Q: What does rev-vdW-DF2 give for AgAuS (silver gold sulfide) in Ima2, #46?
A: The median energy of optical excitations is 3.471 eV.

Task: estimate the DFT (r2SCAN) result for Hf4CAs in I41md.
Answer: volume 19.6 Å3/atom

Q: What does DFT (PBEsol) give for the Y-Mn-Co-Ga compound Y2Mn3CoGa4 in P-4m2, #115 (remark: not the ground state)?
A: The density of states within about 0.2 eV of the Fermi energy is 0.804 states/eV per atom, the DOS spin polarization near E_F is -33.73 % and the largest local magnetic moment (spin contribution) is 2.711 Bohr magnetons.

Task: estimate the mBEEF result for TiTeSe2 in Pm (+1.2% uniaxial strain along [100]) (remark: doubtful: the average over energy may be far from the value at the Fermi level itself, and can even change the other way).
Answer: density of states within about 0.2 eV of the Fermi energy 0.158 states/eV per atom

Q: What does HSE06+D3(BJ) give for C23H25NO4 in P-1, #2 (remark: doubtful: the cell isn't fully relaxed)?
A: The calculated smallest valence-to-conduction band gap at the same k-point is 2.629 eV.

Q: What does mBJ give for C9H8ClNO3 in P-1, #2 (at 3 GPa)?
A: The calculated energy gap is 3.49 eV.

Q: What does DFT (r2SCAN) give for BaTaO3 (barium tantalum oxide) in Pm-3m, #221?
A: The heat of formation is -3.18 eV per atom.

Task: estimate the r2SCAN+D3(BJ) result for C2H18CdN2O12S2 in P-1 (-0.8% biaxial strain in the (001) plane) (remark: doubtful: the cell isn't fully relaxed).
Answer: average electron effective mass 0.83 m_0

Q: What does MACE-MPA-0 (machine-learned potential) give for the Ta-Ru-Cu compound Ta3Ru4Cu in Pmmm, #47 (-1% [001] uniaxial strain)?
A: The volume is 15.1 Å3/atom.

Q: What does r2SCAN+D3(BJ) give for Sb2PTe3 in Cm (+0.5% uniaxial strain along [001]) (remark: doubtful: the cells may differ in a second way, such as a distortion that only some of them made, so their differences needn't come from the stated change)?
A: The volume is 30.1 Å3/atom.

Task: estimate the DFT (r2SCAN) result for the Pd-Ni-Sn compound PdNiSn2 in P4mm, #99 ((001)-plane biaxial strain: +1.5%).
Answer: relative change in the (001) interplanar spacing -0.795 %

Task: estimate the DFT (r2SCAN) result for Fe6GaSi (iron gallium silicide) in R-3m, #166.
Answer: crystallographic density D_x 7.723 g/cm^3, average nearest-neighbour interatomic distance 2.418 Å, a 4.055 Å, lattice parameter c 19.61 Å and Ga-site bond length averaged over the 14 nearest neighbours 2.649 Å

Task: estimate the PBEsol+SOC result for AgTmS2 (silver thulium sulfide) in R-3m, #166 (constrained to the KTmS2 lattice).
Answer: magnetization M 0.42 μB/atom

Task: estimate the vdW-DF result for Ti2Si2O7 in C2/m, #12 (+2.25% [010] uniaxial strain, lateral dimensions fixed).
Answer: density of states within about 0.4 eV of the Fermi energy 0.442 states/eV per atom, DOS spin polarization near E_F 89.08 % and largest local magnetic moment (spin contribution) 0.911 Bohr magnetons

Task: estimate the hybrid DFT (HSE06) result for Rb2UBr6 (rubidium uranium bromide) in Fm-3m, #225 (ε_biax = +4.5% in the (001) plane, all other strains zero) (remark: doubtful).
Answer: density of states within about 0.2 eV of the Fermi energy 0.623 states/eV per atom and DOS spin polarization near E_F 100 %

Task: estimate the PBEsol+DMFT result for VCr2AlB4 (vanadium chromium aluminum boride) in Pmmm, #47.
Answer: calculated energy gap 0.00 eV